First-principles data

| Crystal | Symmetry | Theory | Remark | e15 [C/m²] | e24 [C/m²] | e31 [C/m²] | e32 [C/m²] | e33 [C/m²] |
|---|---|---|---|---|---|---|---|---|
| C11H10Cl2N4OZn | Fdd2 | r²SCAN+rVV10 and r²SCAN | signs depend on the cell's orientation | 0.10 | 0.06 | 0.00 | 0.09 | 0.12 |